Calculated properties

Calculations on Y2CF [P2/m] with r2SCAN meta-GGA yield a zz component of the F electric-field-gradient tensor in its principal axis system of -1.65 ×10²¹ V/m² and an EFG asymmetry parameter η at the F site of 0.24. With r2SCAN+rVV10, we obtain for In2As [P-3m1] a mean atoms-in-molecules (AIM) basin volume for In of 23.8 Å³ and a mean atoms-in-molecules (AIM) basin volume for As of 27.1 Å³.